r2SCAN run on BaCu4Si2 in I4/mcm finished: reflectivity at 450 nm = 43 %, reflectivity at 550 nm = 40 %, reflectivity at 633 nm = 37 %, reflectivity at 650 nm = 37 %
r2SCAN run on La2Zn3AlGe4 in P-4m2 finished: reflectivity at 450 nm = 59 %, reflectivity at 550 nm = 60 %, reflectivity at 633 nm = 60 %, reflectivity at 650 nm = 60 %
r2SCAN run on MgAg8Ga2 in C2/m finished: reflectivity at 450 nm = 71 %, reflectivity at 550 nm = 74 %, reflectivity at 633 nm = 76 %, reflectivity at 650 nm = 77 %
r2SCAN run on MgNi3C in Pm-3m finished: reflectivity at 450 nm = 36 %, reflectivity at 550 nm = 47 %, reflectivity at 633 nm = 50 %, reflectivity at 650 nm = 49 %
r2SCAN run on La2AgZn4Al3 in P-4m2 finished: reflectivity at 450 nm = 55 %, reflectivity at 550 nm = 57 %, reflectivity at 633 nm = 57 %, reflectivity at 650 nm = 57 %
r2SCAN run on La2Pd2Ag3 in C2/m finished: reflectivity at 450 nm = 41 %, reflectivity at 550 nm = 46 %, reflectivity at 633 nm = 51 %, reflectivity at 650 nm = 52 %
r2SCAN run on BaMg3 in Cmcm finished: reflectivity at 450 nm = 75 %, reflectivity at 550 nm = 72 %, reflectivity at 633 nm = 71 %, reflectivity at 650 nm = 70 %
r2SCAN run on Pd4Pt5Cu2 in C2/m finished: reflectivity at 450 nm = 66 %, reflectivity at 550 nm = 72 %, reflectivity at 633 nm = 75 %, reflectivity at 650 nm = 76 %